Compound	Case	Method	Remark	IR intensity per cell summed over both in-plane directions [km/mol]
α-cristobalite SiO$_{2}$(101) with a single-silanol density of 4.9 nm⁻²	band of the O-H stretch of hydrogen-bonded OH bonded to Si (the higher in wavenumber of 2 such; one mode per cell) at the reacting site before the step O-Mo(NMe2)3* → O-MoH(NMe2)2* + MeN=CH2 (earlier: Mo(NMe2)4 binds at O-H and loses NMe2 as HNMe2), simulation cell of 1.6 nm²	PBEsol	not checked against measurements; rough, from few k-points	990